Computed values

Within RPBE//rev-vdW-DF2, MoF5(ads) → MoF4(ads) + F(ads) on Mo(110) at a CO precoverage of 10.7 nm⁻² (1.12 nm² cell) (remark: it binds differently on the clean surface) is found to have a change in apparent activation energy relative to the clean surface, both measured from the gas phase of 3.41 eV. CH3CH2I* → CH3CHI* + H* on Ru(0001) with 3.1 Me-amd per nm² (1.59 nm² cell, Me-amd: N,N'-dimethylacetamidinate) was studied in optB88-vdW//rev-vdW-DF2 (remark: the same calculation in rev-vdW-DF2 missed its lab check on clean surfaces' barriers; the barrier may be too high, as the path starts above the reactants' lowest state; the clean surface's cell may differ in width; the clean surface's value is doubtful; further bonds break past the saddle), where its change in apparent activation energy relative to the clean surface, both measured from the gas phase equals 2.34 eV. the step (CH3)2NNH2* → N(CH3)2* + NH2* on the (111) surface of iridium precovered with 1.9 (Cp) per nm² (1.61 nm² cell) was studied in optB88-vdW//rev-vdW-DF2 (remark: the same calculation in rev-vdW-DF2 missed its lab check on clean surfaces' barriers; the layer has a lower arrangement that the search missed; the clean surface's cell may differ in width), where its change in apparent activation energy relative to the clean surface, both measured from the gas phase equals 0.51 eV. Rh(CH2CHCH2)(CO)2(ads) → Rh(CH2CHCH2)(CO)(ads) + CO(ads) on H-covered Rh(211), initial H coverage 11.2 atoms nm⁻² (1.07 nm² cell) was studied in rev-vdW-DF2 (remark: this method missed its lab check on clean surfaces' barriers; it binds differently on the clean surface), where its change in apparent activation energy relative to the clean surface, both measured from the gas phase equals 1.06 eV. the reaction Si2Cl6* → 2 SiCl3* on Si-terminated CoSi2(111) precovered with 2.7 (EtCp) per nm² (1.49 nm² cell) was studied in RPBE//rev-vdW-DF2 (remark: only an estimate, as no saddle converged; the clean surface's cell may differ in width; the clean surface's value is doubtful; it binds differently on the clean surface), where its change in apparent activation energy relative to the clean surface, both measured from the gas phase equals 0.29 eV. the reaction Si2H6* → 2 SiH3* on Si-terminated IrSi(011) (axes b < a < c) precovered with 4.4 PF3 per nm² (1.57 nm² cell) was studied in optB88-vdW//rev-vdW-DF2 (remark: the same calculation in rev-vdW-DF2 missed its lab check on clean surfaces' barriers; only an estimate, as no saddle converged; it binds differently on the clean surface; the clean surface's value is doubtful; further bonds break past the saddle), where its change in apparent activation energy relative to the clean surface, both measured from the gas phase equals 0.74 eV. Within optB88-vdW//rev-vdW-DF2, the AlH(CH3)2* → Al(CH3)2* + H* step on Al/Sc-terminated Al3Sc(111) carrying 2.5 preadsorbed N,N'-dimethylacetamidinate (Me-amd) ligands per nm² (2.03 nm² cell, Me-amd: N,N'-dimethylacetamidinate) (remark: the same calculation in rev-vdW-DF2 missed its lab check on clean surfaces' barriers; the clean surface was searched harder than the layer; the clean surface's cell may differ in width) is found to have a change in apparent activation energy relative to the clean surface, both measured from the gas phase of -0.02 eV. the dissociation of adsorbed Ni(CH2CHCH2)2 into adsorbed Ni(CH2CHCH2)(CH2CHCH) and H on CH2CHCH2-precovered Al/Ni-terminated NiAl(110) (2.1 CH2CHCH2/nm²) (0.94 nm² cell) was studied in RPBE//rev-vdW-DF2 (remark: it binds differently on the clean surface), where its change in apparent activation energy relative to the clean surface, both measured from the gas phase equals 0.29 eV. Within r2SCAN+rVV10//rev-vdW-DF2, SiH3N(CH3)2* → SiH2N(CH3)2* + H* on Cl-precovered, Si-terminated tetragonal WSi2(112) (8.0 Cl/nm²) (1.24 nm² cell) (remark: the same calculation in rev-vdW-DF2 missed its lab check on clean surfaces' barriers; the layer has a lower arrangement that the search missed; the surface itself rearranges; may include a further rebuilding of the surface; it binds differently on the clean surface) is found to have a change in apparent activation energy relative to the clean surface, both measured from the gas phase of 2.20 eV. Within r2SCAN+rVV10//rev-vdW-DF2, the dissociation of adsorbed SiHCl3 into adsorbed SiCl3 and H on CO-precovered Co/Si-terminated CoSi(100) (3.4 CO/nm²) (1.17 nm² cell) (remark: the same calculation in rev-vdW-DF2 missed its lab check on clean surfaces' barriers; an earlier saddle may be higher; the slab's lower magnetic state isn't used; the clean surface's value is doubtful) is found to have a change in apparent activation energy relative to the clean surface, both measured from the gas phase of 0.17 eV. Within r2SCAN+rVV10//rev-vdW-DF2, the reaction SiH3N(CH3)2* → SiH2N(CH3)2* + H* on Si-terminated tetragonal MoSi2(112) precovered with 8.1 CO per nm² (1.24 nm² cell) (remark: the same calculation in rev-vdW-DF2 missed its lab check on clean surfaces' barriers; the layer has a lower arrangement that the search missed; the surface itself rearranges; counts from the reactant's rearranged layer; the top may be too high, as its layer is in a higher form than the reactant's; may include a further rebuilding of the surface; only an estimate, as no saddle converged; it binds differently on the clean surface) is found to have a change in apparent activation energy relative to the clean surface, both measured from the gas phase of 1.56 eV. Within rev-vdW-DF2, the reaction Cu(Me-amd)* → Cu(CH3NC(CH3)NCH2)* + H* on Al-terminated θ-CuAl2(001) precovered with 21.9 Cu per nm² (1.46 nm² cell, Me-amd: N,N'-dimethylacetamidinate) (remark: this method missed its lab check on clean surfaces' barriers; the layer has a lower arrangement that the search missed; the surface itself rearranges; counts from the reactant's rearranged layer; the top may be too high, as its layer is in a higher form than the reactant's; the layer is metastable; the clean surface was searched harder than the layer; the clean surface's value is doubtful) is found to have a change in apparent activation energy relative to the clean surface, both measured from the gas phase of 0.62 eV. H loss from Si3H8* to form SiH3SiH2SiH2* and H* on the Si-terminated (111) facet of C54-type TiSi2 already bearing 5.9 I adatoms per nm² (1.36 nm² cell) was studied in RPBE//rev-vdW-DF2 (remark: the layer has a lower arrangement that the search missed; the layer rearranges into a higher form than its reference, and a lower one may exist; it binds differently on the clean surface), where its change in apparent activation energy relative to the clean surface, both measured from the gas phase equals 1.01 eV. Si2H6(a) → SiH3SiH2(a) + H(a) on Si-terminated NbSi2(10-12) predosed to a coverage of 16.3 F atoms/nm² (1.53 nm² cell) was studied in r2SCAN+rVV10//rev-vdW-DF2 (remark: the same calculation in rev-vdW-DF2 missed its lab check on clean surfaces' barriers; the layer has a lower arrangement that the search missed; the surface itself rearranges; the layer rearranges into a higher form than its reference, and a lower one may exist; may include a further rebuilding of the surface; it binds differently on the clean surface), where its change in apparent activation energy relative to the clean surface, both measured from the gas phase equals 2.35 eV. Within optB88-vdW//rev-vdW-DF2, the reaction Pt(CH3)2(CO)2* → Pt(CH3)(CO)2* + CH3* on Si-terminated PtSi(011) (axes b < a < c) precovered with 5.7 Cl per nm² (1.58 nm² cell) (remark: the same calculation in rev-vdW-DF2 missed its lab check on clean surfaces' barriers; it binds differently on the clean surface) is found to have a change in apparent activation energy relative to the clean surface, both measured from the gas phase of 2.40 eV.